Computed values

Formula	Symmetry	System	Method	Remark	Result
hexagonal Nb₂CSi(11-20) surface	P6₃/mmc	8.0 Å film	GGA-PBEsol	-	density of states within about 0.2 eV of the Fermi level 0.507 states/eV per atom
Sc12In3Sn	P4/mmm	Mg substituting for In (site 1 of 2), 1 in 6	r²SCAN	-	density of states within about 0.4 eV of the Fermi level 1.443 states/eV per atom
Cd8S7Se	R3m	-	r²SCAN	-	lattice constant a 4.178 Å; lattice constant c 81.92 Å
tetragonal Sr₂Cu₄GeP₃	P-4m2	point defect Sb_P (4-fold site), 1 in 12	PET-OMat-S (machine-learned potential)	-	substitution energy 0.26 eV
TaPt2Ni	Pmmn	(100) surface, 4.4 Å film	SG4	-	density of states within about 0.2 eV of the Fermi level 0.979 states/eV per atom
trigonal BaSbAs(11-20) surface	P3m1	9.6 Å film	GGA-PBEsol	-	density of states within about 0.2 eV of the Fermi level 0.527 states/eV per atom
orthorhombic Ni₆Pd₂Sn₃Sb	Pmm2	-	PET-OMat-S (machine-learned potential)	-	bulk modulus 124 GPa
Zr4PdAg	P4/mmm	neutral Zr vacancy (12-fold site), 24-atom cell	GGA-PBEsol	-	density of states within about 0.4 eV of the Fermi level 0.844 states/eV per atom
MgTaRh2	I4/mmm	-	r²SCAN	-	density of states within about 0.4 eV of the Fermi level 0.406 states/eV per atom
Cu2RhI6	R-3	-	r2SCAN+SOC	doubtful: it includes the strain energy of another functional's geometry	formation energy -0.36 eV/atom
cubic HfRu₂Ge	Fm-3m	-	r²SCAN	-	volume 15.0 Å³/atom
monoclinic Pb₂TiRuO₆	Pm	-	r²SCAN	doubtful: it includes the strain energy of another functional's geometry	formation energy -1.75 eV/atom
Ga₂TeS	-	neutral point defect Va_S in a sheet, 48-atom cell, from the pure elements	r²SCAN	-	formation energy 3.69 eV
trigonal Ba₃MgTaNbO₉	P3m1	neutral point defect Va_O (next to 1 Mg and 1 Ta), 30-atom cell	HSE	-	calculated widest gap near the Fermi level 3.099 eV; calculated gap between filled and empty levels 0.586 eV
rhombohedral Li₂CaAg₂As₂(10-11) surface	R-3m	3.7 Å film	r²SCAN	-	mean distance to the nearest neighbour 2.637 Å; distance between the film's outermost nuclei 3.541 Å; shortest distance between two atoms 2.557 Å
Sr₄RhAg₂	-	(110) film, about 13 Å thick (on the ordered crystal's own axes), with Na for the outermost Sr	HSE	-	calculated band gap 0.00 eV
tetragonal Hf₂PdGe₂	P4/mbm	-	r2SCAN+SOC	-	density of states within about 0.2 eV of the Fermi level 0.380 states/eV per atom
monoclinic Hf₃Ta₂S₂Se₈	Cm	neutral point defect Va_Ta (next to 1 S and 5 Se), 30-atom cell, from the pure elements	MS-PBEl	doubtful: it includes the strain energy of another functional's geometry	formation energy 3.30 eV
tetragonal HfV₅Nb₂Co₄	I4/mmm	-	r²SCAN	doubtful	density of states within about 0.4 eV of the Fermi level 0.732 states/eV per atom; spin polarisation near the Fermi level 25.36 %; largest spin moment on one atom 1.600 μB
tetragonal Au₂Cu₂Sn	P4/mbm	neutral point defect Va_Au, 30-atom cell	r²SCAN	-	density of states within about 0.4 eV of the Fermi level 0.272 states/eV per atom
scheelite-type lutetium vanadate	I4₁/a	point defect Y_Lu, 1 in 4	HSE	-	substitution energy -0.31 eV
rhombohedral LiLuC₂O₆	R-3	point defect Zn_Li, 1 in 4	r2SCAN+D4	doubtful	net spin moment of the cell 0.407 μB; largest spin moment on one atom 0.019 μB
orthorhombic Co₅B₂Si	Fmmm	point defect Fe_Co (3-fold site), 1 in 20	r²SCAN	-	density of states within about 0.4 eV of the Fermi level 0.529 states/eV per atom; spin polarisation near the Fermi level -28.64 %; net spin moment of the cell 22.27 μB; largest spin moment on one atom 1.992 μB
orthorhombic Ga₅Ge	Cmmm	-	SevenNet-0 (machine-learned potential)	without LO-TO splitting	highest zone-center phonon frequency 108 cm-1
orthorhombic Sc₅Ga₂Si	Fmmm	neutral point defect Va_Sc (11-fold site), 32-atom cell, from the pure elements	HSE	doubtful: it includes the strain energy of another functional's geometry	formation energy 2.05 eV
Y2Sc3In3N8	C2/m	Lu substituting for Y, 1 in 4	GAM	doubtful: it includes the strain energy of another functional's geometry	substitution energy -0.02 eV
tetragonal LuCu₂Si₂	I4/mmm	neutral point defect Cu_Si, 25-atom cell	r2SCAN-L	-	density of states within about 0.4 eV of the Fermi level 0.282 states/eV per atom
orthorhombic V₂Ni₃PtSi₆	Fmm2	-	PET-OMat-S (machine-learned potential)	-	formation energy -0.37 eV/atom
Zr3NbBi	C2/m	(001) surface, 11.0 Å film	HSEsol	-	density of states within about 0.2 eV of the Fermi level 1.044 states/eV per atom
orthorhombic Zr₂ZnAl(010) surface	Amm2	5.0 Å film	HSE	-	density of states within about 0.2 eV of the Fermi level 0.796 states/eV per atom
monoclinic ScCoTiSi₂	C2/m	-	GAM	doubtful: it includes the strain energy of another functional's geometry	formation energy -0.78 eV/atom
trigonal Sn₃Sb₂Se₆	P-31m	point defect Cu_Sn (site 2 of 2), 1 in 9	GGA-PBEsol	doubtful	density of states within about 0.4 eV of the Fermi level 0.192 states/eV per atom